Computed values

DFT-r2SCAN run on BiO4Ta (C2/c, No. 15) finished: highest zone-centre vibration of the computed cell = 764.3 cm⁻¹
DFT-HSE06 run on HgMgS2SeZn (Pm, No. 6) finished: highest zone-centre vibration of the computed cell = 342.1 cm⁻¹, energy of mixing from HgZn2S2Se and HgMg2S2Se in the R3m structure = 4.017 meV/atom